formula, symmetry, case, theory, remark, highest Γ-point phonon frequency [cm-1]
cubic Li₃Sb, Pm-3n, -, DFT-PBEsol, without LO-TO splitting, 490
tetragonal Al₂Pd₄ScTi, P4/mmm, -, DFT-r2SCAN, without LO-TO splitting, 315
monoclinic I₆MgPb₂, C2/m, uniaxial strain ∥ [010]: +3%, r2SCAN+D3(BJ), without LO-TO splitting, 219
Ge5S4Se, R-3m, -, DFT-PBEsol, without LO-TO splitting, 251
MgSc2SnN4, I-42m, -, PET-OMat-S+D3(BJ) (machine-learned potential), without LO-TO splitting, 625
LiCuGa2O4, P-6m2, -, DFT-HSE06, without LO-TO splitting, 918
tetragonal BeCl₄Li₂, I-42m, using the BeLi₂Br₄ cell parameters, DFT-PBEsol, without LO-TO splitting, 510
tetragonal Au₂Ti, I4/mmm, uniaxial strain ∥ [100]: +2.4%, DFT-HSE06, without LO-TO splitting, 220
monoclinic Al₂GaN₄Sc, Cm, -, SevenNet-l3i5+D3(BJ) (machine-learned potential), without LO-TO splitting, 729
trigonal H₆Mg₂Sr, P-31m, -, optPBE-vdW, without LO-TO splitting, 1335
tetragonal BaCo₂Ge₂, I4/mmm, using the CaCo₂Ge₂ cell parameters, MACE-MPA-0 (machine-learned potential), without LO-TO splitting, 316
trigonal CGeSn₆, P3m1, +1.2% (0001) biaxial strain, DFT-r2SCAN, without LO-TO splitting, 516